Calculated properties

| formula | symmetry | system | functional | remark | result |
|---|---|---|---|---|---|
| LuO6PSr2 | Fm-3m | started as Fm-3m | vdW-DF-cx | - | mean atomic volume 11.8 Å3/atom |
| HfPt2Si2 | I4/mmm | on the lattice of HfNi2Si2 | TM | - | computed bandgap 0.00 eV |
| AlAsB3P3 | Pm | - | PET-OMAD-S (machine-learned potential) | without LO-TO splitting | maximum zone-center phonon frequency (no LO-TO splitting) 766 cm^-1 |
| TlPbGaBr6 | P3 | - | PBEsol | without LO-TO splitting | maximum zone-center phonon frequency (no LO-TO splitting) 182 cm^-1 |
| AgCuZn2 | Fm-3m | - | HSE06 | - | minimum optical phonon frequency ω_min at the Γ point (imaginary modes negative) 114.6 cm^-1 |
| ordered PbSe0.6Te0.4 | Immm | - | PBEsol | - | computed bandgap 0.20 eV |
| Sc4PdAg3 | P4/mmm | - | HSE12s | - | density of states N(E) averaged over approximately E_F ± 0.2 eV 0.645 states/eV per atom |
| InN3ScY | I4mm | +1.6% biaxial strain in the (001) plane | LDA | - | mean atomic volume 12.8 Å3/atom |